Within r2SCAN+U, monoclinic bismuth iron molybdate is found to have a magnetization M of 0.00 μ_B/atom.

CrMn3Se6 (R-3, No. 148) was studied in r2SCAN meta-GGA, where its magnetization M equals 1.50 μ_B/atom.

Within r2SCAN+U+rVV10, NiNaIO6 (P312, No. 149) is found to have a magnetization M of 0.00 μ_B/atom.

Within r2SCAN meta-GGA, PtKCs6 (C2/c, No. 15) is found to have a magnetization M of 0.00 μ_B/atom.

Sc3GeS2 (C2/m, No. 12) was studied in r2SCAN meta-GGA, where its magnetization M equals 0.00 μ_B/atom.

ordered Cd0.8Zn0.2Te (I-4, No. 82) was studied in r2SCAN+rVV10, where its magnetization M equals 0.00 μ_B/atom.

Within r2SCAN+rVV10, potassium orthovanadate (I-42m, No. 121) is found to have a magnetization M of 0.00 μ_B/atom.

BaLa8Ir5 (I4/m) was studied in r2SCAN meta-GGA, where its magnetization M equals 0.00 μ_B/atom.